r²SCAN predicts that CoNi7Si8 in P-1 has a calculated density of 6.08 g cm⁻³, an E_hull (compound itself excluded from the hull) of 2 meV/atom, a cohesion energy of 5.14 eV/atom and a density of states at the Fermi level of 0.24 per eV per atom.
HSE06 predicts that SiS2 in Pna21 has a formation energy of -0.68 eV/atom. Measurements on SiS2 (Ibam) find a formation enthalpy of -250.6 kJ/mol (298 K).
r²SCAN, of the electrons alone, at long wavelengths predicts that AgIn2AlO5 in P-6m2 has a Δn of 0.083 and an optical index n of 2.087.
r²SCAN+U gives K2NiO3 in Cmcm a formation energy of -1.16 eV/atom.
r²SCAN gives Sc5HfTi2N8 in C2/m a formation energy of -2.11 eV/atom.
r²SCAN gives strontium aluminate in P21, No. 4 a net magnetic moment μ of 0.00 μB/atom.
PBEsol gives Ti4Be2ZnB4 in Cmmm, No. 65 a modulus of elasticity in shear of 160 GPa and a modulus of elasticity in tension of 371 GPa.
Boltzmann equation in r²SCAN predicts that CuHg2AlS4 in I-4, No. 82 has a relative coherence contribution to the lattice thermal conductivity at 300 K (BTE, r2SCAN) of 13.26 %, a highest-to-lowest directional ratio of lattice thermal conductivity κl at 300 K obtained by solving the BTE with r2SCAN force constants of 1.09, a lowest principal lattice thermal conductivity at 300 K from the phonon Boltzmann equation with r2SCAN force constants of 0.83 W/m-K, a mean relative phonon linewidth at 300 K (BTE, r2SCAN) of 4.62 %, an average lattice thermal conductivity at 300 K from the Boltzmann transport equation with r2SCAN of 0.88 W/m-K and a direction-averaged κL (r2SCAN, 300 K, 20 nm grains) of 0.44 W/m-K.
r²SCAN gives HgGaAlGeAs4 in P-421m, No. 113 a net magnetic moment μ of 0.00 μB/atom.
r²SCAN gives Bi10SiF6 in P-1, No. 2 a calculated density of 8.48 g cm⁻³, an E_hull (compound itself excluded from the hull) of 112 meV/atom, a cohesion energy of 3.22 eV/atom and a density of states at the Fermi level of 0.10 per eV per atom.
r²SCAN+rVV10 gives ordered Ga0.5Al0.5Te in R3m, No. 160 a calculated density of 4.75 g cm⁻³, an E_hull (compound itself excluded from the hull) of 2 meV/atom and a cohesion energy of 3.38 eV/atom.
HSE06 predicts that ordered RuTe1.5Se0.5 in P21, No. 4 has a theoretical Eg of 0.90 eV.
r²SCAN gives RbTaN2 in Pna21 a cell volume per atom of 19.8 A^3/atom.
r²SCAN+U gives Ba4SrFeSb2O12 in I4/mmm a formation energy of -2.44 eV/atom.
r²SCAN predicts that ZnBe5O6 in P31m, No. 157 has a net magnetic moment μ of 0.00 μB/atom.
r²SCAN with the coupling to phonons gives Mo3Al2Ge4 in C222, No. 21 a γ (r2SCAN) of 17.07 mJ/(mol K²).
r²SCAN predicts that RbSbTeO6(001) in Imma, No. 74 has an E_surf of 1.16 J/m^2.
r²SCAN predicts that Fe4Te5 in P2/c has a calculated density of 5.50 g cm⁻³, an E_hull (compound itself excluded from the hull) of -7 meV/atom and a cohesion energy of 3.46 eV/atom.
DD-r²SCANH with spin-orbit coupling gives cubic zinc sulfide a DD-r2SCANH minimum direct gap minus fundamental gap of 0.00 eV.
r²SCAN predicts that Mg2RhAs in P63/mmc, No. 194 has a theoretical Eg of 0.00 eV.
HSE06 gives Sn2Ta2O9 in P2/m (temperature: 300, grain: 20) a c-axis κl at T = 300 K obtained by solving the BTE at the HSE06 level of 5.35 W/m-K.
HSE06 gives SrGe8O2 in P-3m1, No. 164 a formation energy of -0.78 eV/atom.
r²SCAN predicts that Sc3Hf4Ir4Pt3Sb7 in R3m, No. 160 has a theoretical direct band gap of 0.76 eV.
Boltzmann equation in r²SCAN predicts that CaPd3O6 in Cmmm, No. 65 (temperature: 300) has an average lattice thermal conductivity at 300 K from the Boltzmann transport equation with r2SCAN of 40.46 W/m-K, a lowest principal lattice thermal conductivity at 300 K from the phonon Boltzmann equation with r2SCAN force constants of 35.06 W/m-K, a highest-to-lowest directional ratio of lattice thermal conductivity κl at 300 K obtained by solving the BTE with r2SCAN force constants of 1.27, a mean relative phonon linewidth at 300 K (BTE, r2SCAN) of 0.60 % and a relative coherence contribution to the lattice thermal conductivity at 300 K (BTE, r2SCAN) of 0.52 %.